First-principles data

(100)-oriented MoTaO$_{4}$ surface (Cmmm, no. 65), 6.9 Å film by HSE06 -> work function 4.12 eV